{"formula": "alpha-Al2O3", "sg": "R-3c", "case": "Mg on Al's site next to Zr on Al's site, charge 0", "xc": "DFT-r2SCAN", "Al Bader charge (one atom, 2.9 Å from the defect center) [e]": 2.51, "O Bader charge (one atom, 3.0 Å from the defect center) [e]": -1.65, "O Bader charge (one atom, 3.1 Å from the defect center) [e]": -1.60, "O Bader charge (one atom, 3.2 Å from the defect center) [e]": -1.65, "O Bader charge (one atom, 3.3 Å from the defect center) [e]": -1.56, "avg. Bader charge (2 Al sites, 3.6 Å from defect center) [e]": 2.51}